OZn, point defect N_i, charge +2, spin 1/2, about Cs symmetry, nucleus: Zn with 3 O at 1.92 to 1.93 Å, 2.92 Å from the atom with the most spin, mean of 2 alike
functional: PBEsol on HSE06 geometries
remark: this charge is never the stable one
⁶⁷Zn electric quadrupole coupling e²qQ/h: 41.5 MHz
local spin population from Voronoi analysis: 0.008 electrons

GaInO4Zn in No. 10, Zn_Ga-Si_Ga pair, Ga and Zn ordered in rows, charge +1, spin 1/2, about C1 symmetry, nucleus: Zn with 5 O at 1.95 to 2.17 Å, part of the defect, 2.15 Å from the atom with the most spin
functional: HSE
remark: the sign means little, as η is near 1
⁶⁷Zn electric quadrupole coupling e²qQ/h: 18.9 MHz
η_EFG: 0.93